{"compound": "short-circuited Mo(110)/Hf0.5Zr0.5O2(001)/Mo(110) capacitor with a polar Pca2_1 film", "system": "8 cation planes thick, ordered alloy, bcc Mo strained to fit the film, single domain, polarization counted from cubic fluorite, with Si in place of all the outermost cations at its top interface, polarized away from the top interface, at the interface that the polarization points toward", "method": "r2SCAN+rVV10", "remark": "not checked against measurements; the film reconstructed here", "number of contacts per unit area between film O and electrode Mo atoms [per nm²]": 11.4, "shortest contact distance between film O and electrode Mo atoms [Å]": 2.10, "average O(film)–Mo(electrode) contact distance [Å]": 2.17, "number of contacts per unit area between film Hf and electrode Mo atoms [per nm²]": 13.9, "shortest contact distance between film Hf and electrode Mo atoms [Å]": 2.79, "average Hf(film)–Mo(electrode) contact distance [Å]": 3.27}